First-principles data

* oxygen-vacancy–hydrogen complex near the interface of an amorphous HfO2 film on amorphous SiO2, 5.5 Å from interface 1 on the amorphous HfO2 side: HSE06 (remark: one site in one model; not checked against measurements) binding energy (positive if bound) relative to interstitial H 3.8 Å into the amorphous HfO2 (Fermi level at the CBM of amorphous HfO2) -1.02 eV